{"formula": "Ga2In2BAs5", "sg": "Cm, no. 8", "case": "-1% uniaxial strain along [100]", "xc": "HSE", "longest distance from In to its first shell of neighbours [Å]": 2.625, "mean transverse strain [%]": 0.127}
{"formula": "Hf2La2O5Se2", "sg": "I4/mmm, no. 139", "case": "-1.5% biaxial strain in the (001) plane", "xc": "GGA-PBEsol", "computed band gap [eV]": 1.56}
{"formula": "Ni3PtCo2Fe4", "sg": "Amm2, no. 38", "case": "at 12 GPa", "xc": "r²SCAN", "longest distance from Ni to its first shell of neighbours [Å]": 2.570, "change in volume [%]": -5.461}
{"formula": "SnC2N2Se2", "sg": "P-1, no. 2", "xc": "r2SCAN+rVV10", "lattice constant a [Å]": 5.018, "lattice constant b [Å]": 5.813, "lattice constant c [Å]": 10.36, "density [g/cm³]": 3.711, "mean distance to the nearest neighbour [Å]": 1.494, "shortest distance from Sn to its first shell of neighbours [Å]": 2.201}
{"formula": "KNaBeGeCl6", "sg": "R3", "case": "-1% biaxial strain in the (0001) plane", "xc": "r²SCAN", "mean electron effective mass [electron masses]": 1.55}
{"formula": "AlCo3Ni3Ru", "sg": "R3m, no. 160", "xc": "r²SCAN", "density of states within about 0.2 eV of the Fermi level [states/eV per atom]": 1.014, "spin polarisation near the Fermi level [%]": -57.10, "largest spin moment on one atom [μB]": 1.897}
{"formula": "Sn2GaAu2", "sg": "Cmc2_1, no. 36", "case": "+1.2% uniaxial strain along [010]", "xc": "HSE", "volume [Å³ per atom]": 24.3}
{"formula": "C6H18B3Cl6N3Pb3", "sg": "R3c, no. 161", "xc": "rVV10", "remark": "without LO-TO splitting", "highest zone-center phonon frequency [cm⁻¹]": 3397}
{"formula": "HgCdTl4Si2S8", "sg": "P-42m, no. 111", "xc": "SOGGA11-X", "computed band gap [eV]": 3.32}
{"formula": "C14H4Te12", "sg": "P-1, no. 2", "xc": "HSE06+D3(BJ)", "computed smallest direct gap [eV]": 1.063}
{"formula": "Ba2La2O5", "sg": "P21/c", "xc": "LDA", "remark": "doubtful", "hole mass (harmonic mean over directions) [m_e]": 2.586}
{"formula": "KAg2PCl6", "sg": "R3", "case": "+3% biaxial strain in the (0001) plane, other dimensions held", "xc": "r²SCAN", "remark": "doubtful", "hole mass (harmonic mean over directions) [m_e]": 2.336}